Simulation summary

compound  symmetry  functional  volume [Å³/atom]
MnAlTe4  P2/m  r2SCAN+rVV10  27.3
CeZn2Ga2  I4/mmm  DFT (r2SCAN)  19.0
Sc2GeN  P63/mmc  DFT (r2SCAN)  15.3
SrCuCrS3  Cmcm  DFT (r2SCAN)  18.7
Sc4Mo2Si3C3  C2/c  DFT (r2SCAN)  14.6
Sc2HfIr3  Cmmm  DFT (r2SCAN)  16.9
Yb2IrIn8  P4/mmm  DFT (r2SCAN)  23.4
La3Co2In3  P-62m  DFT (r2SCAN)  25.8